Formula	Symmetry	Theory	Density of states within about 0.2 eV of the Fermi level [states/eV per atom]
ZrPtGe2	Pmn21	PBEsol	0.393